GeSi2 (C2/m, monoclinic), (001) face, H-capped slab of thickness 10.0 Å by PBE0@PBE => electron affinity 3.05 eV